Simulation summary

[DFT (PBEsol)] Mg3PCl3 in Pm: static k value = 6.1
[PBEsol+DMFT] FePb2 in I4/mcm: maximum long-time d-shell magnetic moment in the paramagnetic phase = 2.141 μ_B, maximum instantaneous local moment of a d shell = 2.495 μ_B